DFT results

- Mg3ZnGe2Si2N8 (P1): PBEsol volume 11.1 Å³ per atom